Computed values

Calculations on the elementary step Al(CH3)3* → Al(CH3)2* + CH3* on Mo(321) in the presence of 7.2 preadsorbed CH3 per nm² (periodic surface cell of 1.11 square nanometres) with harmonic transition-state theory on RPBE//rev-vdW-DF2 (remark: the saddle has no imaginary mode on a rigid slab; the layer rearranges into a higher form than its reference, and a lower one may exist; the search may have missed a lower arrangement of the layer; may be too fast, as any rise to the separated fragments isn't counted) yield a log10 of the reactive uptake coefficient at 300 °C, excluding site blocking by the layer of -27.1.
Calculations on the reaction CH3CH2I* → CH2CH2I* + H* on Ir(111) precovered with 7.8 CO per nm² (1.03 nm² cell) with harmonic transition-state theory on RPBE//rev-vdW-DF2 (remark: the barrier may be too high, as the path starts above the reactants' lowest state; the layer rearranges into a higher form than its reference, and a lower one may exist) yield a log10 of the reactive uptake coefficient at 300 °C, excluding site blocking by the layer of -30.6.
Calculations on the reaction NiCp2* → Ni(cyclo[CCHCHCHCH])(Cp)* + H* on Ni/Si-terminated NiSi(111) precovered with 7.8 Ni per nm² (periodic surface cell of 1.54 square nanometres) with harmonic transition-state theory on rev-vdW-DF2 (remark: this method missed its lab check on clean surfaces' barriers; the barrier may be far too high, as the path may not begin at the reactant's lowest pose; may be too fast, as any rise to the separated fragments isn't counted) yield a log10 of the fraction of gas-phase collisions with the surface that lead to reaction at 300 °C of 0.0.
Calculations on WCl6* dissociation to WCl5* + Cl* over Si-precovered, Si-terminated tetragonal WSi2(112) (14.5 adatoms/nm²) (periodic surface cell of 1.24 square nanometres) with harmonic transition-state theory on RPBE//rev-vdW-DF2 (remark: the layer rearranges into a lower form than its reference; the search may have missed a lower arrangement of the layer) yield a log10 of the fraction of gas-phase collisions with the surface that lead to reaction at 300 °C of 0.0.
With harmonic transition-state theory on optB88-vdW//rev-vdW-DF2, we obtain for the reaction SiH2I2* → SiH2I* + I* on Ni-terminated δ-Ni2Si(100) (axes b < a < c) precovered with 5.7 I per nm² (periodic surface cell of 1.05 square nanometres) (remark: the same calculation in rev-vdW-DF2 missed its lab check on clean surfaces' barriers; a lower path, on which other bonds change too, may exist) a log10 of the reactive uptake coefficient at 300 °C, excluding site blocking by the layer of -4.9.
Calculations on the reaction Al(CH3CH(CH2)CH3)3* → Al(CH3CH(CH2)CH3)2* + CH3CH(CH2)CH3* on Al-terminated θ-CuAl2(001) precovered with 1.6 hfac per nm² (1.83 nm² cell, hfac: hexafluoroacetylacetonate) with harmonic transition-state theory on optB88-vdW//rev-vdW-DF2 (remark: the same calculation in rev-vdW-DF2 missed its lab check on clean surfaces' barriers; the barrier may be far too high, as the top wasn't joined to the reactant; no saddle, as the path falls straight to the products; may be too fast, as any rise to the separated fragments isn't counted) yield a log10 of the reactive uptake coefficient at 300 °C, excluding site blocking by the layer of -3.3.
With harmonic transition-state theory on rev-vdW-DF2, we obtain for the reaction Ru(MeCp)2* → Ru(cyclo[C(CH2)CHCHCHCH])(MeCp)* + H* on Ru(0001) precovered with 7.5 O per nm² (periodic surface cell of 1.59 square nanometres) (remark: this method missed its lab check on clean surfaces' barriers; the barrier may be too high, as the path starts above the reactants' lowest state; any barrier to entering the layer is left out; may be too fast, as any rise to the separated fragments isn't counted) a log10 of the reactive uptake coefficient at 300 °C, excluding site blocking by the layer of -0.1.
Calculations on the elementary step AlI3* → AlI2* + I* on the Al/Ni-terminated NiAl(110) surface precovered by 1.2 iPr-amd nm⁻² (1.64 nm² cell, iPr-amd: N,N'-diisopropylacetamidinate) with harmonic transition-state theory on r2SCAN+rVV10//rev-vdW-DF2 (remark: the same calculation in rev-vdW-DF2 missed its lab check on clean surfaces' barriers; no saddle was found on the path; may be too fast, as any rise to the separated fragments isn't counted) yield a log10 of the reactive uptake coefficient at 300 °C, excluding site blocking by the layer of 0.0.
Calculations on SiH3CH3* → SiH2CH3* + H* on NiSi2(111), Si-terminated, 7.8 CO nm⁻² precoverage (periodic surface cell of 1.15 square nanometres) with harmonic transition-state theory on optB88-vdW//rev-vdW-DF2 (remark: the same calculation in rev-vdW-DF2 missed its lab check on clean surfaces' barriers; the layer has a lower arrangement that the search missed; the surface itself rearranges; the layer is metastable) yield a log10 of the reactive uptake coefficient at 300 °C, excluding site blocking by the layer of -3.9.
With harmonic transition-state theory on RPBE//rev-vdW-DF2, we obtain for the reaction Mo(CO)6* → Mo(CO)5* + CO* on Si-terminated tetragonal MoSi2(112) precovered with 4.8 H per nm² (periodic surface cell of 1.65 square nanometres) (remark: any barrier to entering the layer is left out; may be too fast, as any rise to the separated fragments isn't counted) a log10 of the reactive uptake coefficient at 300 °C, excluding site blocking by the layer of -21.8.
Calculations on the reaction Ti(N(CH3)2)2Cl2* → Ti(N(CH3)2)2Cl* + Cl* on Si-terminated C54-TiSi2(111) precovered with 8.8 Cl per nm² (periodic surface cell of 1.36 square nanometres) with harmonic transition-state theory on r2SCAN+rVV10//rev-vdW-DF2 (remark: the same calculation in rev-vdW-DF2 missed its lab check on clean surfaces' barriers; the barrier may be too high, as the path starts above the reactants' lowest state; the saddle has no imaginary mode on a rigid slab; the surface itself rearranges; counts from the reactant's rearranged layer; the top may be too high, as its layer is in a higher form than the reactant's; the search may have missed a lower arrangement of the layer; may include a further rebuilding of the surface; may be too fast, as any rise to the separated fragments isn't counted) yield a log10 of the reactive uptake coefficient at 300 °C, excluding site blocking by the layer of -20.8.
With harmonic transition-state theory on r2SCAN+rVV10//rev-vdW-DF2, we obtain for SiH2Cl2* scission to SiH2Cl* + Cl* on Si-terminated IrSi (011) (axis convention b < a < c) precovered by 5.1 F nm⁻² (periodic surface cell of 1.57 square nanometres) (remark: the same calculation in rev-vdW-DF2 missed its lab check on clean surfaces' barriers; any barrier to entering the layer is left out; only an estimate, as no saddle converged) a log10 of the reactive uptake coefficient at 300 °C, excluding site blocking by the layer of -4.4.
Calculations on Si3H8(a) → SiH3SiH2(a) + SiH3(a) on Si-terminated NbSi2(10-12) with 7.8 adsorbed CH3 per nm² (periodic surface cell of 1.53 square nanometres) with harmonic transition-state theory on r2SCAN+rVV10//rev-vdW-DF2 (remark: the same calculation in rev-vdW-DF2 missed its lab check on clean surfaces' barriers; the saddle has no imaginary mode on a rigid slab; the surface itself rearranges; the layer rearranges into a higher form than its reference, and a lower one may exist; may include a further rebuilding of the surface; further bonds break past the saddle) yield a log10 of the reactive uptake coefficient at 300 °C, excluding site blocking by the layer of -13.4.
With harmonic transition-state theory on r2SCAN+rVV10//rev-vdW-DF2, we obtain for the reaction H2O2* → OOH* + H* on Rh(111) precovered with 3.0 PF3 per nm² (1.01 nm² cell) (remark: the same calculation in rev-vdW-DF2 missed its lab check on clean surfaces' barriers; any barrier to entering the layer is left out; only an estimate, as no saddle converged; the slab's lower magnetic state isn't used; further bonds break past the saddle) a log10 of the reactive uptake coefficient at 300 °C, excluding site blocking by the layer of 0.0.
Calculations on H loss from SiH2I2* to give SiHI2* and H* on the Si-terminated (10-12) facet of TaSi2 already carrying 9.2 Cl adatoms per nm² (periodic surface cell of 1.53 square nanometres) with harmonic transition-state theory on optB88-vdW//rev-vdW-DF2 (remark: the same calculation in rev-vdW-DF2 missed its lab check on clean surfaces' barriers; the layer has a lower arrangement that the search missed; the surface itself rearranges; counts from the reactant's rearranged layer; the top may be too high, as its layer is in a higher form than the reactant's; may include a further rebuilding of the surface; the layer is metastable) yield a log10 of the reactive uptake coefficient at 300 °C, excluding site blocking by the layer of -17.3.
Calculations on the reaction AlH3(N(CH3)3)* → AlH3* + N(CH3)3* on Al-terminated γ-TiAl(110) precovered with 3.7 N(CH3)2 per nm² (periodic surface cell of 1.37 square nanometres) with harmonic transition-state theory on optB88-vdW//rev-vdW-DF2 (remark: the same calculation in rev-vdW-DF2 missed its lab check on clean surfaces' barriers; the barrier may be far too high, as the path may not begin at the reactant's lowest pose; the layer rearranges into a higher form than its reference, and a lower one may exist; the barrier may be far too high, as the top wasn't joined to the reactant; no saddle, as the path falls straight to the products; may be too fast, as any rise to the separated fragments isn't counted) yield a log10 of the reactive uptake coefficient at 300 °C, excluding site blocking by the layer of 0.0.
Calculations on Cl loss from AlCl3* to give AlCl2* and Cl* on the Al-terminated (110) facet of Al3Ti already carrying 6.4 I adatoms per nm² (periodic surface cell of 1.4 square nanometres) with harmonic transition-state theory on r2SCAN+rVV10//rev-vdW-DF2 (remark: the same calculation in rev-vdW-DF2 missed its lab check on clean surfaces' barriers; the layer has a lower arrangement that the search missed; the saddle has no imaginary mode on a rigid slab; getting through the layer probably has a higher barrier; the saddle is mainly another motion than the bond's breaking; may be too fast, as any rise to the separated fragments isn't counted) yield a log10 of the reactive uptake coefficient at 300 °C, excluding site blocking by the layer of -10.7.
Calculations on the reaction Ru(CO)5* → Ru(CO)4* + CO* on Al-terminated RuAl(100) precovered with 16.1 H per nm² (1.61 nm² cell) with harmonic transition-state theory on rev-vdW-DF2 (remark: this method missed its lab check on clean surfaces' barriers; any barrier to entering the layer is left out; may be too fast, as any rise to the separated fragments isn't counted) yield a log10 of the reactive uptake coefficient at 300 °C, excluding site blocking by the layer of 0.0.
With harmonic transition-state theory on rev-vdW-DF2, we obtain for Al(Me-amd)I2(ads) → AlI2(ads) + Me-amd(ads) on CoAl(110) (Al/Co-terminated) (Me-amd: N,N'-dimethylacetamidinate) (remark: this method missed its lab check on barriers; close to its periodic image, so may depend on the cell's size; only an estimate, as no saddle converged; further bonds break past the saddle) a log10 of the fraction of gas-phase collisions with the surface that lead to reaction at 300 °C of -0.2.
With harmonic transition-state theory on r2SCAN+rVV10//rev-vdW-DF2, we obtain for the reaction CO* → C* + O* on Si-terminated Mo3Si(110) precovered with 3.0 CO per nm² (periodic surface cell of 1.35 square nanometres) (remark: the same calculation in rev-vdW-DF2 missed its lab check on clean surfaces' barriers; any barrier to entering the layer is left out) a log10 of the reactive uptake coefficient at 300 °C, excluding site blocking by the layer of -5.9.
With harmonic transition-state theory on optB88-vdW//rev-vdW-DF2, we obtain for TiF4* → TiF3* + F* on Si/Ti-terminated Ti5Si3(0001) (remark: the same calculation in rev-vdW-DF2 missed its lab check on barriers; the saddle has no imaginary mode on a rigid slab; the program warned about an electronic state) a log10 of the fraction of gas-phase collisions with the surface that lead to reaction at 300 °C of 0.0.
Calculations on the surface reaction SiH2I2* → SiH2I* + I* on silicon-terminated CoSi2(111) precovered with 3.4 acac/nm² (1.49 nm² cell, acac: acetylacetonate) with harmonic transition-state theory on optB88-vdW//rev-vdW-DF2 (remark: the same calculation in rev-vdW-DF2 missed its lab check on clean surfaces' barriers; the layer has a lower arrangement that the search missed; the surface itself rearranges; counts from the reactant's rearranged layer; the top may be too high, as its layer is in a higher form than the reactant's; the barrier may be too low, as DFT didn't follow the whole path; a lower path may have been missed) yield a log10 of the reactive uptake coefficient at 300 °C, excluding site blocking by the layer of -4.6.